Li4In2Al2Se3S5 [P1, no. 1], (100) in-plane biaxial strain of -0.5% by DFT-PBEsol => volume 22.0 Å³/atom
LiCa2CuO4 [P4/mmm] by MACE-MPA-0 (machine-learned potential) => formation energy -2.15 eV/atom